First-principles data

Task: estimate the r2SCAN+rVV10 result for trigonal La2PI2 [P-3m1].
Answer: density of states at the Fermi energy 0.35 per eV per atom

Q: What does r2SCAN+U give for orthorhombic TlHg2MoF6 [Immm]?
A: The formation energy is -1.98 eV per atom.